| crystal | symmetry | system | method | remark | result |
|---|---|---|---|---|---|
| Mg14InBi | P-6m2 | - | r²SCAN+rVV10 | - | N(E) within ~0.4 eV of E_F 0.387 states/eV per atom |
| NbRh8 | I4/mmm | (001) surface, 3.8 Å film | HSE06 | - | calculated energy gap 0.00 eV |
| IrRh2In3 | Cmmm | (010) surface, 6.6 Å film | r2SCAN | - | average distance from each atom to its closest neighbor 2.738 Å; film thickness t from the outermost nuclear positions 4.766 Å; separation of the closest pair of atoms 2.681 Å |
| WCo2Al | P4/mmm | (110) surface, 5.7 Å film | HSE06 | doubtful: it includes the strain energy of another functional's geometry | surface energy 3.26 J/m^2 |
| TaIr7 | Fm-3m | neutral Ta antisite on the Ir site (next to 10 Ir and 2 Ta), Ir-rich limit, 32-atom supercell | HSE06 | doubtful: it includes the strain energy of another functional's geometry | E_form 1.98 eV |
| MnCo3Al4(110) | P4/mmm | film 4.0 angstroms in thickness | PBEsol | - | surface energy 2.39 J/m^2 |
| Ag6Cu5Al | Amm2 | - | r2SCAN | - | N(E) within ~0.4 eV of E_F 0.301 states/eV per atom |
| Ag9In2Bi | P4/mmm | neutral vacant Ag site (site 2 of 4), 24-atom host supercell, chemical potentials taken from the elemental phases | r2SCAN | - | E_form 0.61 eV |
| HfSb | P213 | Zr-for-Hf substitution, site fraction 1/16 | PBEsol | - | N(E) within ~0.4 eV of E_F 0.412 states/eV per atom |
| Sc2TeSe | R3m | I substituting for Te, 7.69% I | HSE06 | - | N(E) within ~0.4 eV of E_F 0.376 states/eV per atom |
| Fe2CoPt | I-4m2 | - | N12 | - | N(E) within ~0.4 eV of E_F 1.065 states/eV per atom; spin polarization near the Fermi level -52.20 %; largest local spin magnetic moment μ_spin 2.678 μB |
| Ta2Se3 | P21/m | - | PBEsol | - | cell volume per atom 19.4 A^3/atom |
| PNF2 | Cmc21 | Ge-for-P substitution, site fraction 1/8 | r²SCAN+D3(BJ) | - | calculated largest energy gap near the Fermi level 5.085 eV; calculated ε(lowest unoccupied) − ε(highest occupied) 0.560 eV |
| ordered In0.625Ga0.375P | R3m | - | LDA | - | calculated largest energy gap near the Fermi level 0.439 eV; calculated ε(lowest unoccupied) − ε(highest occupied) 0.439 eV |
| SrNi2Ge | P63/mmc | neutral Ni-on-Ge antisite, 32-atom cell, from the pure elements | r2SCAN | - | E_form 1.68 eV |
| Mg3Ni2In2 | R-3m | (10-11) surface, 11.5 Å film | rev-vdW-DF2 | - | N(E) within ~0.2 eV of E_F 0.482 states/eV per atom |
| CaIrGaAl | R3m | (11-20) surface, 12.8 Å film | r2SCAN | - | N(E) within ~0.2 eV of E_F 0.425 states/eV per atom |
| Zr2ZnAl | I4/mmm | (100) surface, 8.6 Å film | PBEsol | - | surface energy 1.72 J/m^2 |
| Mg3Au2In2Ge2 | Cm | - | LDA | doubtful: it includes the strain energy of another functional's geometry | enthalpy of formation -0.23 eV atom⁻¹ |
| Cu2SnBr6 | R-3 | two-dimensional crystal, 1 monolayer | rVV10 | - | IP 6.04 eV |
| MgAgF4 | P21/c | - | r2SCAN | - | N(E) within ~0.4 eV of E_F 0.348 states/eV per atom |
| La6Ru2Zn | C2/m | Ga substituting for Zn, 1 in 4 | WC | - | N(E) within ~0.4 eV of E_F 1.006 states/eV per atom |
| Mg3Cd3Se4Te2 | P1 | neutral Te vacancy (next to 2 Cd and 2 Mg), 24-atom cell | r2SCAN | - | calculated largest energy gap near the Fermi level 1.409 eV; calculated ε(lowest unoccupied) − ε(highest occupied) 1.409 eV |
| SrAu4CuGa2 | R-3m | Ag substituting for Cu, 1 in 4 | PBEsol | - | substitution energy E_sub 0.32 eV |